Simulation summary

PtTe$_2$/PtSeS vdW heterojunction by r²SCAN+rVV10 with HSE06 band edges (remark: unreliable, as it has next to no gap) => electron barrier from the lower sheet into the upper 0.416 eV
P4$_2$/nmc ZrO$_2$(100) (distorted by relaxation)/Fm$\bar{3}$m TiC(100) junction by r²SCAN+rVV10 (remark: this method missed its lab check) => electronic permittivity of the film along the normal 5.27